DFT results

[PET-OMAD-S (machine-learned potential)] Ir-Rh compound Ir2Rh in Immm: G_Hill = 233.3 GPa, polycrystalline Young's modulus (Hill) = 574.4 GPa, Poisson's ratio (Voigt–Reuss–Hill average) = 0.231, longitudinal sound velocity vl (polycrystalline) = 5.852 km/s, aggregate shear-wave velocity VS = 3.461 km/s, Debye temperature from elastic constants = 475.3 K
[PET-OMAD-S (machine-learned potential)] Zn3SnSeTe3 in P4/mmm: elastic modulus C44 = 23.78 GPa, Poisson's ratio (Voigt–Reuss–Hill average) = 0.290, longitudinal sound velocity vl (polycrystalline) = 3.648 km/s, aggregate shear-wave velocity VS = 1.984 km/s, Debye temperature from elastic constants = 228.6 K
[LDA] La2AsTe in C2/m: volume per atom = 30 Å³ per atom
[r²SCAN] Ta2TiWC2 in P3m1: ρ0 × λ (∥ c) = 49.85 10⁻¹⁶ Ω m²
[HSE06] AgInGa2 in Pmm2, on the lattice of AgInSn2 (remark: doubtful: it relaxed to a cell whose proportions differ from the given one's by over 8%): calculated electronic band gap = 0.0 eV
[SOGGA] ordered Cd0.2Zn0.8Se0.8Te0.2 in R3m, +0.8% (11-20) biaxial strain: volume per atom = 24 Å³ per atom
[HSE06] La6Sn2ON in Fm-3m: density of states within about 0.4 eV of the Fermi energy = 0.647 states/eV per atom, G_Hill = 42.81 GPa, polycrystalline Young's modulus (Hill) = 107.9 GPa, highest Gamma-point phonon wavenumber of the calculated cell = 360.2 cm⁻¹, La3SnO–La3SnN mixing energy (Pm-3m endmembers as reference) = -15.92 meV atom⁻¹, Poisson's ratio (Voigt–Reuss–Hill average) = 0.260
[optPBE-vdW] Ti-Cu compound Ti3Cu2 in I4/mmm (remark: without LO-TO splitting): highest Γ-point phonon frequency = 284 cm⁻¹
[PET-OMat-S (machine-learned potential)] BeAg2GeSe4 in I-4: formation enthalpy = -0.3 eV/atom
[PET-OMat-S (machine-learned potential)] WTi2SiC4 in P3m1: lowest zone-center optical phonon frequency (negative if imaginary) = 82.21 cm⁻¹
[r2SCAN-L] Zr4C2SbP in P-6m2: formation enthalpy = -1.0 eV/atom
[r2SCAN+D3(BJ)-ATM] B2AsN in P-4m2, +1% (001) biaxial strain: calculated electronic band gap = 0.2 eV
[HSE06+D3(BJ)] Ti2PS2 in C2/m: density of states within about 0.4 eV of the Fermi energy = 0.303 states/eV per atom
[r2SCAN+D4] Au2GaBS4 in I-4 (remark: doubtful): average ε∞ = 8.982, static refractive index n(0) averaged over directions = 2.997
[SevenNet-0+D3(BJ) (machine-learned potential)] ordered Hf0.75Zr0.25Se2 in P2/m: volume per atom = 24 Å³ per atom
[PET-OMat-S (machine-learned potential)] ordered Sn0.4Si0.6 in R3m: volume per atom = 26 Å³ per atom
[LDA (VWN)] hexagonal WC in P-6m2, -3% biaxial strain in the (11-20) plane: density of states within about 0.2 eV of the Fermi energy = 0.158 states/eV per atom, Fermi velocity averaged over the Fermi surface = 5.584 10⁵ m/s
[HSE06] ordered Cs0.5Rb0.5HS in Pm: lowest zone-center optical phonon frequency (negative if imaginary) = 30.88 cm⁻¹
[N12] HfNi2Si2 (hafnium nickel silicide) in I4/mmm, fixed TiNi2Si2 cell (remark: without LO-TO splitting): highest Γ-point phonon frequency = 542 cm⁻¹
[r²SCAN] Li2Ba2ZrS5 in C2/m, +1% biaxial strain in the (001) plane: strain energy = 1.467 meV atom⁻¹, average in-plane stress (tensile positive) = 0.988 GPa
[AM05] ScAg in Cmcm: density of states within about 0.2 eV of the Fermi energy = 0.827 states/eV per atom, Fermi velocity averaged over the Fermi surface = 2.460 10⁵ m/s
[RS-DDH] BeH2 (beryllium hydride) in I-42d, -3.6% strain along [100], no Poisson relaxation: calculated Eg^dir = 8.084 eV
[WC] Zr-Ir-Co-Al compound ZrIrCoAl in F-43m, -1.2% (001) biaxial strain: density of states within about 0.2 eV of the Fermi energy = 0.386 states/eV per atom, Fermi velocity averaged over the Fermi surface = 3.571 10⁵ m/s, spin polarization ratio near the Fermi energy = 57.74 %, maximum local spin moment = 0.940 μB
[HSE06] Rb2PtSe2 (rubidium platinum selenide) in Immm (remark: without LO-TO splitting): highest Γ-point phonon frequency = 220 cm⁻¹
[PET-OMat-S (machine-learned potential)] Ni4N (nickel nitride) in Pm-3m, -2.4% (001) biaxial strain: lowest zone-center optical phonon frequency (negative if imaginary) = 47.98 cm⁻¹
[HISS+SOC] Ba3MoO6 (barium molybdenum oxide) in C2/m: calculated Eg^dir = 4.461 eV, harmonic average of the effective mass of holes over crystal directions = 1.677 m_e, G_Hill = 24.12 GPa, polycrystalline Young's modulus (Hill) = 67.19 GPa, Poisson's ratio (Voigt–Reuss–Hill average) = 0.393, longitudinal sound velocity vl (polycrystalline) = 4.756 km/s
[r2SCAN+rVV10] alpha-GeTe in R3m: formation enthalpy = 0.0 eV/atom; vs measured: formation enthalpy = -33.5 kJ/mol, or -0.174 eV/atom
[HISS] B20 PtAl in P2_13: density of states within about 0.2 eV of the Fermi energy = 0.148 states/eV per atom
[r²SCAN] rock-salt MgTe, +1.5% biaxial (001) strain at constant perpendicular cell length: strain energy = 4.304 meV atom⁻¹, average in-plane stress (tensile positive) = 1.683 GPa
[r²SCAN] ordered Ba0.5Sr0.5Mg2Cu2 in Cmmm: calculated electronic band gap = 0.0 eV
[PBEsol] Zr-Au-Zn-Sn compound ZrAuZnSn in Pmmm: lowest zone-center optical phonon frequency (negative if imaginary) = 53.95 cm⁻¹, electron-phonon coupling constant λ = 0.373, mean free path le of conduction electrons at 300 K = 8.876 nm
[r2SCAN+rVV10] AgCdAlTe3 (silver cadmium aluminum telluride) in Cm: volume per atom = 32 Å³ per atom